Simulation summary

DFT (PBEsol) predicts that Mn3Co3SO5 in P31m (remark: not the ground state; doubtful) has a heat of formation of -0.77 eV/atom.
DFT (PBEsol) gives Ti4MgCaO8 in Amm2 (remark: doubtful: it includes the strain energy of another functional's geometry) a heat of formation of -3.00 eV/atom.
DFT-LDA predicts that Zr2SnMoTe8 in P2/m (remark: not the ground state; doubtful: it includes the strain energy of another functional's geometry) has a heat of formation of -0.41 eV/atom.
PET-OMat-S (machine-learned potential) gives Al2AsSb in R3m a heat of formation of -0.28 eV/atom.
r2SCAN+rVV10 predicts that monoclinic As2Se3 (remark: doubtful: it includes the strain energy of another functional's geometry) has a heat of formation of -0.14 eV/atom. Measurements on it find a formation enthalpy of -0.2125 eV/atom (monoclinic, 298.15 K).
DFT-LDA gives a 2D form of alpha-SnO in P4/nmm (1 layer thick) a heat of formation of -1.40 eV/atom.
r2SCAN meta-GGA predicts that Ta2NbP3 in Amm2 (remark: doubtful: it includes the strain energy of another functional's geometry) has a heat of formation of -1.04 eV/atom.
PBE+D3(BJ) predicts that In2AlGaS2Se2 in Pm has a heat of formation of -0.62 eV/atom.
r2SCAN meta-GGA predicts that MgZnIn4O8 in F-43m has a heat of formation of -1.98 eV/atom.
PET-OMat-S (machine-learned potential) gives Fe4CrB2Si in I4/mcm a heat of formation of -0.33 eV/atom.
r2SCAN meta-GGA gives a 2D form of CrTa3Te4Se4 (remark: not the ground state; doubtful: it includes the strain energy of another functional's geometry) a heat of formation of -0.56 eV/atom.
DFT (PBE) predicts that InAlO3 in R3c has a heat of formation of -2.23 eV/atom.